## TiBa2S3Se (Immm)
PET-OMat-S (machine-learned potential) results
formation energy from the elements: -1.71 eV/atom

## Ni3Pd2Pt2Fe (P2/m)
HSE06 hybrid DFT results
formation energy from the elements: -0.33 eV/atom

## Zn4HgS2Te3 (Cm)
DFT-LDA results
remark: doubtful: it includes the strain energy of another functional's geometry
formation energy from the elements: -0.39 eV/atom

## SnW2S4Se2 (Cm), isolated sheet, 1L
rev-vdW-DF2 results
formation energy from the elements: -0.42 eV/atom